First-principles data

## NaCa₄Ti₄TaSi₅O₂₅ [P1, triclinic], neutral vacancy on the oxygen sublattice (V_O)
r²SCAN+U results
vacancy-induced Δμ_tot: 2 Bohr magnetons

## ZrGe₄O₁₀ [P1̄, triclinic]
DFT-HSE06 results
average volume per atom: 9.9 Å^3/atom